First-principles data

With r2SCAN+D3(BJ)-ATM, we obtain for Ag$_2$PS$_4$ [I-42m] an atomic volume of 23 A^3/atom.